Simulation summary

r2SCAN gives orthorhombic PtNi2Ti [Cmcm] an electric field gradient Vzz at Ti of -1.42 ×10²¹ V/m², a titanium electric field gradient (EFG) asymmetry parameter of 0.18, a size of the Ti NMR quadrupolar coupling CQ of 8.51 MHz, a highest nuclear quadrupole resonance frequency of titanium of 1.82 MHz, an electric field gradient Vzz at Ni of 2.31 ×10²¹ V/m² and a nickel electric field gradient (EFG) asymmetry parameter of 0.45. r2SCAN gives rocksalt-derived NbMg2N3 [C2/m] an electric field gradient Vzz at Nb of -0.94 ×10²¹ V/m², a niobium electric field gradient (EFG) asymmetry parameter of 0.23, a size of the Nb NMR quadrupolar coupling CQ of 7.26 MHz and a highest nuclear quadrupole resonance frequency of niobium of 1.21 MHz. r2SCAN+rVV10 predicts that Rb2PbI2F2 [I4/mmm] has an electric field gradient Vzz at Rb of 1.97 ×10²¹ V/m², a rubidium electric field gradient (EFG) asymmetry parameter of 0.00, a size of the Rb NMR quadrupolar coupling CQ of 6.36 MHz, a highest nuclear quadrupole resonance frequency of rubidium of 3.18 MHz, an electric field gradient Vzz at Pb of -23.2 ×10²¹ V/m² and a lead electric field gradient (EFG) asymmetry parameter of 0.00. r2SCAN predicts that rhombohedral Ga4ZnAs4S [R3m] has an electric field gradient Vzz at Zn of -4.10 ×10²¹ V/m², a zinc electric field gradient (EFG) asymmetry parameter of 0.00, a size of the Zn NMR quadrupolar coupling CQ of 12.1 MHz, a highest nuclear quadrupole resonance frequency of zinc of 3.63 MHz, an electric field gradient Vzz at S of 2.98 ×10²¹ V/m² and a sulfur electric field gradient (EFG) asymmetry parameter of 0.00. r2SCAN+rVV10 gives trigonal ScSrRbCl6 [P-31c] an electric field gradient Vzz at Cl of 4.88 ×10²¹ V/m², a chlorine electric field gradient (EFG) asymmetry parameter of 0.52, a size of the Cl NMR quadrupolar coupling CQ of 9.63 MHz and a highest nuclear quadrupole resonance frequency of chlorine of 5.02 MHz. r2SCAN+rVV10 gives tetragonal Bi2AlGa [I-42d] an electric field gradient Vzz at Ga of 0.04 ×10²¹ V/m², a gallium electric field gradient (EFG) asymmetry parameter of 0.00, a size of the Ga NMR quadrupolar coupling CQ of 0.174 MHz, a highest nuclear quadrupole resonance frequency of gallium of 0.087 MHz, an electric field gradient Vzz at Al of -0.01 ×10²¹ V/m² and an electric field gradient Vzz at Bi of -12.5 ×10²¹ V/m². r2SCAN gives orthorhombic Sn3Ga4Au4 [Immm] an electric field gradient Vzz at Ga of -2.55 ×10²¹ V/m², a gallium electric field gradient (EFG) asymmetry parameter of 0.15, a size of the Ga NMR quadrupolar coupling CQ of 10.5 MHz and a highest nuclear quadrupole resonance frequency of gallium of 5.29 MHz. r2SCAN gives monoclinic Al3Ta4Ti2C3 [C2/c] an electric field gradient Vzz at Ti of 1.72 ×10²¹ V/m², a titanium electric field gradient (EFG) asymmetry parameter of 0.23, a size of the Ti NMR quadrupolar coupling CQ of 10.3 MHz and a highest nuclear quadrupole resonance frequency of titanium of 2.19 MHz. r2SCAN predicts that monoclinic AgLaC [C2/m] has an electric field gradient Vzz at C of -4.66 ×10²¹ V/m² and a carbon electric field gradient (EFG) asymmetry parameter of 0.04. r2SCAN predicts that orthorhombic Sn3Pd4La2 [Cmce] has an electric field gradient Vzz at La of -7.13 ×10²¹ V/m², a lanthanum electric field gradient (EFG) asymmetry parameter of 0.89, a size of the La NMR quadrupolar coupling CQ of 35.5 MHz and a highest nuclear quadrupole resonance frequency of lanthanum of 6.97 MHz. r2SCAN gives hexagonal ZnHf6As2 [P-62m] an electric field gradient Vzz at Zn of -5.38 ×10²¹ V/m², a zinc electric field gradient (EFG) asymmetry parameter of 0.00, a size of the Zn NMR quadrupolar coupling CQ of 15.9 MHz, a highest nuclear quadrupole resonance frequency of zinc of 4.76 MHz, an electric field gradient Vzz at As of 0.77 ×10²¹ V/m² and an arsenic electric field gradient (EFG) asymmetry parameter of 0.00. r2SCAN gives orthorhombic InZnNbTi [Pmmm] an electric field gradient Vzz at In of -14.3 ×10²¹ V/m², an indium electric field gradient (EFG) asymmetry parameter of 0.24, a size of the In NMR quadrupolar coupling CQ of 267 MHz and a highest nuclear quadrupole resonance frequency of indium of 44.3 MHz. r2SCAN predicts that Mg9InAl2 [P4/mmm] has an electric field gradient Vzz at Al of -0.08 ×10²¹ V/m², an aluminum electric field gradient (EFG) asymmetry parameter of 0.00, a size of the Al NMR quadrupolar coupling CQ of 0.285 MHz and a highest nuclear quadrupole resonance frequency of aluminum of 0.086 MHz. r2SCAN predicts that orthorhombic Zn5Ca [Pnma] has an electric field gradient Vzz at Ca of 2.09 ×10²¹ V/m², a calcium electric field gradient (EFG) asymmetry parameter of 0.07, a size of the Ca NMR quadrupolar coupling CQ of 2.06 MHz and a highest nuclear quadrupole resonance frequency of calcium of 0.442 MHz. r2SCAN+rVV10 gives cubic BaGe2S5 [Fd-3m] an electric field gradient Vzz at Ba of -13.7 ×10²¹ V/m², a barium electric field gradient (EFG) asymmetry parameter of 0.00, a size of the Ba NMR quadrupolar coupling CQ of 78.0 MHz, a highest nuclear quadrupole resonance frequency of barium of 39.0 MHz, an electric field gradient Vzz at Ge of -5.07 ×10²¹ V/m² and a germanium electric field gradient (EFG) asymmetry parameter of 0.00. r2SCAN+U predicts that NaPbMnO4 [Imma] has an electric field gradient Vzz at Mn of 2.90 ×10²¹ V/m², a manganese electric field gradient (EFG) asymmetry parameter of 0.78, a size of the Mn NMR quadrupolar coupling CQ of 23.2 MHz and a highest nuclear quadrupole resonance frequency of manganese of 6.36 MHz. r2SCAN gives triclinic RuCr2Se4 [P-1] an electric field gradient Vzz at Ru of 7.27 ×10²¹ V/m², a ruthenium electric field gradient (EFG) asymmetry parameter of 0.37, a size of the Ru NMR quadrupolar coupling CQ of 80.9 MHz and a highest nuclear quadrupole resonance frequency of ruthenium of 23.7 MHz. r2SCAN+rVV10 gives rhombohedral Sr4N2ICl [R-3m] an electric field gradient Vzz at N of 1.11 ×10²¹ V/m², a nitrogen electric field gradient (EFG) asymmetry parameter of 0.00, a size of the N NMR quadrupolar coupling CQ of 0.550 MHz, a highest nuclear quadrupole resonance frequency of nitrogen of 0.412 MHz, an electric field gradient Vzz at I of 19.7 ×10²¹ V/m² and an iodine electric field gradient (EFG) asymmetry parameter of 0.00. r2SCAN predicts that rhombohedral Ba2MgB2O6 [R-3m] has an electric field gradient Vzz at Ba of 18.4 ×10²¹ V/m², a barium electric field gradient (EFG) asymmetry parameter of 0.00, a size of the Ba NMR quadrupolar coupling CQ of 105 MHz, a highest nuclear quadrupole resonance frequency of barium of 52.4 MHz, an electric field gradient Vzz at Mg of 0.24 ×10²¹ V/m² and a magnesium electric field gradient (EFG) asymmetry parameter of 0.00. r2SCAN+rVV10 predicts that monoclinic CrFrP2S7 [C2] has an electric field gradient Vzz at P of 3.05 ×10²¹ V/m² and a phosphorus electric field gradient (EFG) asymmetry parameter of 0.29. r2SCAN predicts that Tl2HfSi3O9 [P63/m] has an electric field gradient Vzz at Si of 3.13 ×10²¹ V/m² and a silicon electric field gradient (EFG) asymmetry parameter of 0.84. r2SCAN predicts that orthorhombic Al2Zn2Sr3 [Pbcm] has an electric field gradient Vzz at Zn of 5.40 ×10²¹ V/m², a zinc electric field gradient (EFG) asymmetry parameter of 0.31, a size of the Zn NMR quadrupolar coupling CQ of 15.9 MHz and a highest nuclear quadrupole resonance frequency of zinc of 4.70 MHz. r2SCAN gives cubic RuTe2 (ruthenium ditelluride) [Pa-3] an electric field gradient Vzz at Ru of -6.27 ×10²¹ V/m², a ruthenium electric field gradient (EFG) asymmetry parameter of 0.00, a size of the Ru NMR quadrupolar coupling CQ of 69.7 MHz, a highest nuclear quadrupole resonance frequency of ruthenium of 20.9 MHz, an electric field gradient Vzz at Te of 34.9 ×10²¹ V/m² and a tellurium electric field gradient (EFG) asymmetry parameter of 0.00. r2SCAN predicts that Na3NiH5 [Cmcm] has an electric field gradient Vzz at Ni of -13.1 ×10²¹ V/m², a nickel electric field gradient (EFG) asymmetry parameter of 0.49, a size of the Ni NMR quadrupolar coupling CQ of 51.3 MHz and a highest nuclear quadrupole resonance frequency of nickel of 26.6 MHz.